Calculated properties

At the MACE-MPA-0 (machine-learned potential) level, Sb substituting for C in AcCN2F (P21/m) (1 in 6) shows a substitutional energy of 4.28 eV. At the MACE-MPA-0 (machine-learned potential) level, platinum at the iron position in B2 Fe1 Nb2 (P4/mbm, #127) (1 in 6) shows a substitutional energy of -0.46 eV. According to vdW-DF-C09, Nb2WAlC2 (P3m1) has a density of states within about 0.4 eV of the Fermi energy of 0.419 states/eV per atom. According to DFT-r2SCAN, bismuth at the tantalum position in Br5 Cl1 Cs2 Ta1 (I4mm, #107) (1 in 4) has an a of 7.724 angstrom, a cell length c of 10.85 angstrom, a ⟨d⟩ from the doped site to its 6 NNs of 2.840 angstrom and a change in average atomic volume of 3.060 %.